PBEsol + non-self-consistent spin-orbit coupling on rescaled r2SCAN geometries run on WC (P-6m2), free-standing 2.41 nm thick (0001) film, 17 atomic layers, both faces W-terminated, 300 K, current along [11-20] (remark: not checked against measurements) finished: ballistic conductance per width = 10.8 G₀/nm, ballistic conductance per cross-sectional area = 0.347 ×10¹⁵ S/m², ratio to the bulk's ballistic conductance per area = 1.16, ratio to the bulk's conductivity (at the same constant relaxation time) = 1.14